First-principles data

KCrSnS₄ (No. 10) | r2SCAN | net magnetization 0.00 μB/atom
WAl5 (P6322) | PBEsol | ρ_ph(300 K) along the most conductive axis 9.91 μΩ cm | resistivity anisotropy ρ_max/ρ_min 1.52 | phonon-limited electrical resistivity at 77 K from the Ziman formula 1.16 μΩ cm | relative temperature coefficient of the electron-phonon resistivity, d(ln ρ)/dT, at room temperature 0.403 % per K | Drude relaxation time at room temperature 28.5 fs | Drude plasma frequency ω_p from PBEsol 3.92 eV
Cs₃Cl₂ (No. 166) | rev-vdW-DF2 | atomic volume 53.6 A^3/atom
Ti2Nb3S2 (I4/mmm) | r2SCAN | v_F (rms) 4.60 10⁵ m/s | plasma frequency anisotropy ω_p,max/ω_p,min 5.05
KCu₃Se₂ (No. 12) | r2SCAN+rVV10, averaged at 300 K | direction-averaged hole mass 0.67 mₑ
HfSiSe (P4/nmm) | r2SCAN+D4 | density 8.70 g cm⁻³ | signed distance to the hull of all other phases (positive above) -51 meV atom⁻¹ | DOS(E_F) 0.08 per eV per atom [experiment: density 8.65 g/cm³ (tetragonal, X-ray density)]
Li4PdH4 (P4/nmm) | r2SCAN | net magnetization 0.00 μB/atom
1T-TiS₂ | r2SCAN | plasmonic FOM (−Re ε/Im ε) at 633 nm 0.00 | optical reflectivity at a wavelength of 633 nm 46 % | light transmittance τ_v of a layer of thickness 10 nm under daylight illumination 35 %
NaBa₄Sb₃O (No. 140) | r2SCAN+rVV10 | density 5.09 g cm⁻³ | signed distance to the hull of all other phases (positive above) -17 meV atom⁻¹ | cohesive energy E_c 3.93 eV/atom
In3Se3Br (P3m1) | r2SCAN+rVV10 | conduction-band density of states effective mass 0.16 mₑ | lightest principal electron mass 0.16 mₑ | electron effective mass in the heaviest direction 0.18 mₑ | energy separation to the next conduction band at the CBM 1.11 eV | hole density-of-states effective mass 2.78 mₑ | hole effective mass in the lightest direction 0.39 mₑ
SrGa₂N₂ (No. 166) | r2SCAN | atomic volume 14.4 A^3/atom
TlAuSe (No. 63) | r2SCAN+rVV10 | lowest optical phonon frequency at Γ -10 cm⁻¹ | ω_max(Γ) with LO–TO splitting 233 cm⁻¹